First-principles data

When Au3ScCl6 [C2/m] is calculated with hybrid DFT (HSE06), the calculated band gap is 3.0 eV. We ran hybrid DFT (HSE06) on KBa4Sb3O [I4/mcm] and found that its calculated band gap is 1.6 eV. When ZnPtTe2Br2 [P3m1] is calculated with hybrid DFT (HSE06), the calculated band gap is 0.8 eV. When Tl7V2O10 [P3] is calculated with DFT (r2SCAN), the calculated band gap is 0.0 eV.